Simulation summary

compound; case; method; remark; closest bonding distance of adsorbate N to surface Hf [Å]; largest change in d(Si–N) from the free to the adsorbed molecule [Å]; largest change in d(C–N) from the free to the adsorbed molecule [Å]; largest change in d(C–H) from the free to the adsorbed molecule [Å]
trimethyl(pyrrolidino)silane adsorbed on amorphous HfO2 with 6.7 OH per nm²; coverage 0.84 per nm², intact; r²SCAN+rVV10; one small patch, and a learned potential made the glass; 2.68; 0.073; 0.034; -0.019